zincblende AlN with 33.3% Cr cation substitution, fully relaxed Al$_{32}$Cr$_{16}$N$_{48}$ supercell, one special quasi-random structure
functional: LDA
remark: not checked against measurements; a structure has almost no gap, so the k-mesh may be too coarse; an electronic state is unsure
energy difference from the wurtzite phase, E − E$_{wurtzite}$: -42.7 meV per formula unit

rock salt Al0.67Sc0.33N with B on 4.17% of the cation sites, stress-free, one quasi-random Al30Sc16B2N48 cell
functional: HSE06 on r2SCAN+rVV10 geometries
remark: the same calculation in r2SCAN+rVV10 missed its lab check
energy difference from the wurtzite phase, E − E$_{wurtzite}$: 119.6 meV per formula unit

rock salt ZnO with Mg on 25% of the cation sites, stress-free, one quasi-random Zn36Mg12O48 cell
functional: LDA
remark: the same calculation in r2SCAN+rVV10 missed its lab check
energy difference from the wurtzite phase, E − E$_{wurtzite}$: 92.7 meV per formula unit

cubic rocksalt (B1) GaN with calcium and titanium substituting 4.17% and 4.17% of the cations, respectively, fully relaxed Ga$_{44}$Ca$_{2}$Ti$_{2}$N$_{48}$ supercell, one special quasi-random structure
functional: PBEsol
remark: the same calculation in r2SCAN+rVV10 missed its lab check
energy difference from the wurtzite phase, E − E$_{wurtzite}$: 721.3 meV per formula unit

rock salt Al0.67Sc0.33N with Mg on 2.08% of the cation sites and O on 2.08% of the anion sites, stress-free, one quasi-random Al31Sc16MgN47O cell
functional: r2SCAN
remark: the same calculation in r2SCAN+rVV10 missed its lab check
energy difference from the wurtzite phase, E − E$_{wurtzite}$: 139.1 meV per formula unit

layered hexagonal (flat-constrained) GaN anion-doped with O on 6.25% of anion sites and charge-compensated by vacancies on 2.08% of cation sites, no applied stress or strain, modeled with a Ga$_{47}$N$_{45}$O$_{3}$ cell
functional: HSE06 on r2SCAN+rVV10 geometries
remark: not checked against measurements
energy difference from the wurtzite phase, E − E$_{wurtzite}$: 452.7 meV per formula unit

zincblende ZnO with 75% Mg cation substitution, fully relaxed Mg$_{36}$Zn$_{12}$O$_{48}$ supercell, one special quasi-random structure
functional: LDA
remark: not checked against measurements
energy difference from the wurtzite phase, E − E$_{wurtzite}$: 48.8 meV per formula unit

Lu-substituted AlN in the layered hexagonal phase, kept flat, with Lu at 50% cation-site occupancy, fully relaxed Al$_{24}$Lu$_{24}$N$_{48}$ supercell, one special quasi-random structure
functional: r2SCAN+rVV10
remark: not checked against measurements
energy difference from the wurtzite phase, E − E$_{wurtzite}$: 109.5 meV per formula unit

Sc-substituted GaN in the layered hexagonal phase, kept flat, with Sc at 25% cation-site occupancy, fully relaxed Ga$_{36}$Sc$_{12}$N$_{48}$ supercell, one special quasi-random structure
functional: PBEsol
remark: not checked against measurements
energy difference from the wurtzite phase, E − E$_{wurtzite}$: 248.3 meV per formula unit

zb-AlN:Zn,Ta with Zn on 25% and Ta on 12.5% of cation sites, fully relaxed Al$_{30}$Zn$_{12}$Ta$_{6}$N$_{48}$ supercell, one special quasi-random structure
functional: r2SCAN
remark: not checked against measurements
energy difference from the wurtzite phase, E − E$_{wurtzite}$: 62.7 meV per formula unit

zincblende Ga$_{0.75}$Sc$_{0.25}$N with 12.5% Y cation substitution, fully relaxed Ga$_{30}$Sc$_{12}$Y$_{6}$N$_{48}$ supercell, one special quasi-random structure
functional: LDA
remark: not checked against measurements
energy difference from the wurtzite phase, E − E$_{wurtzite}$: 72.5 meV per formula unit

zincblende Al$_{0.67}$Sc$_{0.33}$N with 8.33% Y cation substitution, fully relaxed Al$_{28}$Sc$_{16}$Y$_{4}$N$_{48}$ supercell, one special quasi-random structure
functional: r2SCAN+rVV10
remark: not checked against measurements
energy difference from the wurtzite phase, E − E$_{wurtzite}$: 132.7 meV per formula unit